First-principles data

Task: estimate the r2SCAN+rVV10 result for BiTeBr on MoSe2.
Answer: binding energy 12.6 meV/Å², spacing 3.49 Å and interface dipole 0.0267 eV

Task: estimate the r2SCAN+rVV10 result for a La$_{2}$BiO$_{2}$ (101) [I4/mmm]/NiB (110) [Cmcm] junction, coincidence cell 4.
Answer: work of separation 1.79 J/m², shortest distance across 1.92 Å and contact potential -2.88 eV

Q: What does r2SCAN+rVV10 give for a NaMgAs (001) [P4/nmm]/HfO$_{2}$ (001) [P4$_{2}$/nmc] junction?
A: The work of separation is 0.582 J/m², the shortest distance across is 2.23 Å and the interface dipole is -1.32 eV.

Q: What does r2SCAN+rVV10 with HSE06 band edges give for Ca$_{2}$Ge (001) [Pnma] on a KPrO$_{2}$ (10$\bar{1}$4) [R$\bar{3}$m] substrate, coincidence cell 2 (remark: 4f levels left out)?
A: The valence offset (film less substrate) is 4.19 eV and the conduction offset (film less substrate) is -0.140 eV.

Q: What does r2SCAN+rVV10 give for a NiSb$_{2}$ (101) [Pnnm]/Ge (100) [Fd$\bar{3}$m] junction?
A: The shortest distance across is 2.44 Å and the interface dipole is 0.227 eV.

Q: What does r2SCAN+rVV10 give for a BeSiN$_{2}$ (010) [Pna2$_{1}$]/Si$_{2}$CN$_{4}$ (100) [Aea2] junction?
A: The work of separation is 2.26 J/m², the shortest distance across is 1.72 Å and the interface dipole is 0.472 eV.

Task: estimate the DFT (r2SCAN) result for a film of ZrSi on InAlAs$_{2}$ (001).
Answer: interface energy 0.560 J/m²

Task: estimate the r2SCAN+rVV10 result for a MgCl$_{2}$ (0001) [P$\bar{3}$m1]/B$_{6}$P (10$\bar{1}$1) [R$\bar{3}$m] junction, coincidence cell 3.
Answer: work of separation 0.190 J/m², shortest distance across 3.47 Å and interface dipole -0.160 eV

Task: estimate the r2SCAN+rVV10 with HSE06 band edges result for Fm-3m LaBi(100) on P42/m PdS(100) (remark: this method failed a lab check: a barrier's change between two metals on one substrate).
Answer: electron barrier -0.246 eV and hole barrier 1.13 eV

Task: estimate the r2SCAN+rVV10 result for a Sr$_{3}$P$_{4}$ (010) [Fdd2]/Si (110) [Fd$\bar{3}$m] junction.
Answer: work of separation 1.33 J/m², shortest distance across 2.29 Å and interface dipole -2.13 eV

Task: estimate the r2SCAN+rVV10 with HSE06 band edges result for I4/mmm VNi3(112) on P63/mmc WSe2(0001) (remark: this method failed a lab check: a barrier's change between two metals on one substrate).
Answer: electron barrier 0.683 eV and hole barrier 0.733 eV

Task: estimate the r2SCAN+rVV10 result for a V$_{3}$Sn (110) [Pm$\bar{3}$n]/ZnSe (110) [F$\bar{4}$3m] junction (remark: this method failed a lab check: work of separation).
Answer: work of separation 2.59 J/m²